{"compound": "chalcopyrite CuGaSe₂", "system": "neutral Ga-on-Cu antisite, pure-element reservoirs, 32-atom supercell", "method": "PBEsol", "ΔE_f [eV]": 1.53}
{"compound": "ScNi₂Ga", "space_group": "Fm-3m, cubic", "system": "neutral Sc vacancy, pure-element reservoirs, 32-atom supercell", "method": "r²SCAN", "ΔE_f [eV]": 3.11}
{"compound": "Ta₃W₃Mo", "space_group": "Cm, monoclinic", "system": "neutral Ta vacancy (site 1 of 3), pure-element reservoirs, 28-atom supercell", "method": "HSE06", "remark": "doubtful: it includes the strain energy of another functional's geometry", "ΔE_f [eV]": 4.01}
{"compound": "AgCuPS₄", "space_group": "I-4, tetragonal", "system": "neutral S-on-Ag antisite, pure-element reservoirs, 35-atom supercell", "method": "PBEsol", "ΔE_f [eV]": 1.28}